Computed values

crystal  system  method  remark  result
a-InGaZnO4 obtained at a quenching rate of 3 K ps⁻¹  Zn atom (bonded to 4 O; 3.89 Å from the defect) at an O vacancy (charge 0; the missing O was bonded to 1 In and 2 Ga; nearest metals Ga at 1.5 Å, Ga at 1.7 Å, In at 2.4 Å, In at 3.2 Å and Ga at 3.6 Å)  HSE06 on r2SCAN geometries  such values missed their lab check; a learned potential made the glass  quadrupole coupling C_Q of ⁶⁷Zn 22.6 MHz
amorphous In-Zn oxide (In:Zn = 1:3)  Zn atom (bonded to 4 O; 3.48 Å from the defect) at interstitial H (charge -1; as H on metal; nearest metals Zn at 1.7 Å, Zn at 1.7 Å, In at 2.6 Å, Zn at 2.8 Å and Zn at 3.0 Å)  r2SCAN meta-GGA  such values missed their lab check; a learned potential made the glass; usually not the lowest form at this charge; includes a lasting rearrangement of the glass  quadrupole coupling C_Q of ⁶⁷Zn 14.5 MHz; field-gradient asymmetry η 0.60
amorphous 1:1:4 indium-gallium-zinc oxide  Zn atom (bonded to 4 O; 2.47 Å from the defect) at an O vacancy (charge 0; the missing O was bonded to 1 In and 3 Zn; nearest metals Zn at 1.5 Å, Zn at 1.7 Å, In at 1.9 Å, Zn at 2.5 Å and Zn at 3.6 Å)  r2SCAN meta-GGA  such values missed their lab check; a learned potential made the glass  quadrupole coupling C_Q of ⁶⁷Zn 28.2 MHz; field-gradient asymmetry η 0.29
amorphous 4:2:3 indium-gallium-zinc oxide  Zn atom (bonded to 4 O; to 5 O without the defect; 2.93 Å from the defect) at an O vacancy holding one H (charge -1; as H on metal; the missing O was bonded to 1 In, 1 Ga and 2 Zn; nearest metals Ga at 1.7 Å, Zn at 2.1 Å, In at 2.5 Å, Zn at 2.9 Å and Zn at 3.5 Å)  HSE06 on r2SCAN geometries  such values missed their lab check; a learned potential made the glass; it may ionize in a larger cell; metals trap two of the electrons, and in HSE06 such forms are almost never as stable as charge +1; the sign means little, as η is near 1  quadrupole coupling C_Q of ⁶⁷Zn -20.9 MHz
amorphous In-Ga-Zn oxide (In:Ga:Zn = 1:3:6)  Zn atom (bonded to 4 O at 1.91 to 2.11 Å), defect-free, quenched sample 4  LAK on r2SCAN geometries  such values missed their lab check; a learned potential made the glass  quadrupole coupling C_Q of ⁶⁷Zn 36.7 MHz
amorphous In-Zn oxide (In:Zn = 1:2)  Zn atom (bonded to 4 O at 1.95 to 2.13 Å), defect-free, quenched sample 1  HSE06 on r2SCAN geometries  such values missed their lab check; a learned potential made the glass  quadrupole coupling C_Q of ⁶⁷Zn 23.1 MHz
amorphous InZnO_x (In/Zn = 1/5)  Zn atom (bonded to 4 O; to 5 O without the defect; 2.55 Å from the defect) at an O vacancy (charge +2; the missing O was bonded to 3 In and 2 Zn; nearest metals In at 2.5 Å, In at 2.5 Å, Zn at 2.5 Å, In at 2.6 Å and Zn at 2.7 Å)  HSE06 on r2SCAN geometries  such values missed their lab check; a learned potential made the glass  quadrupole coupling C_Q of ⁶⁷Zn 15.5 MHz
amorphous Ga-Zn oxide (Ga:Zn = 1:5)  Zn atom (neighbours O at 1.92, 1.97 and 2.00 Å; H at 1.67 Å; nearest metal Zn at 2.97 Å; 1.67 Å from the defect) at an O vacancy holding one H (charge +1; as H on metal; the missing O was bonded to 4 Zn; nearest metals Zn at 1.7 Å, Zn at 2.1 Å, Zn at 2.8 Å, Zn at 3.2 Å and Zn at 3.6 Å)  HSE06 on r2SCAN geometries  such values missed their lab check; a learned potential made the glass; includes a lasting rearrangement of the glass  quadrupole coupling C_Q of ⁶⁷Zn 11.3 MHz; field-gradient asymmetry η 0.65
amorphous In-Zn oxide (In:Zn = 2:1)  Zn atom (bonded to 4 O at 1.91 to 2.09 Å), defect-free, quenched sample 2  LAK on r2SCAN geometries  such values missed their lab check; a learned potential made the glass  quadrupole coupling C_Q of ⁶⁷Zn 24.4 MHz
amorphous 1:1:2 indium-gallium-zinc oxide  Zn atom (bonded to 4 O; 3.55 Å from the defect) at interstitial H (charge +1; as a hydroxyl; nearest metals Zn at 2.4 Å, Zn at 2.6 Å, Zn at 2.9 Å, In at 2.9 Å and In at 3.4 Å)  LAK on r2SCAN geometries  such values missed their lab check; a learned potential made the glass  quadrupole coupling C_Q of ⁶⁷Zn 28.5 MHz
amorphous GaZnO_x (Ga/Zn = 1/1)  Zn atom (bonded to 4 O; 2.44 Å from the defect) at interstitial H (charge +1; as a hydroxyl; nearest metals Zn at 2.3 Å, Zn at 2.4 Å, Zn at 2.5 Å, Zn at 2.8 Å and Zn at 3.2 Å)  HSE06 on r2SCAN geometries  such values missed their lab check; a learned potential made the glass  quadrupole coupling C_Q of ⁶⁷Zn 27.7 MHz
amorphous 2:1:1 indium-gallium-zinc oxide  Zn atom (bonded to 4 O; 2.76 Å from the defect) at an O vacancy (charge 0; the missing O was bonded to 1 Ga and 2 Zn; nearest metals Ga at 1.6 Å, Zn at 1.6 Å, Zn at 2.8 Å, Zn at 3.0 Å and Zn at 3.3 Å)  r2SCAN meta-GGA  such values missed their lab check; a learned potential made the glass  quadrupole coupling C_Q of ⁶⁷Zn 19.8 MHz; field-gradient asymmetry η 0.75
amorphous In-Ga-Zn oxide (In:Ga:Zn = 1:3:2)  Zn atom (bonded to 4 O; 3.90 Å from the defect) at an O vacancy (charge +2; the missing O was bonded to 1 In, 1 Ga and 2 Zn; nearest metals In at 2.4 Å, Zn at 2.5 Å, Zn at 2.8 Å, Ga at 3.0 Å and Ga at 3.3 Å)  HSE06 on r2SCAN geometries  such values missed their lab check; a learned potential made the glass  quadrupole coupling C_Q of ⁶⁷Zn 23.4 MHz